Cs4F12PbSn3 (space group Im-3m); DFT-PBEsol; hole effective mass m_h* harmonically averaged over directions 0.226 mₑ
(0001) 4H-germanium surface, slab thickness 6.6 Å, H-passivated; r2SCAN+D3(BJ); ionization potential 4.7 eV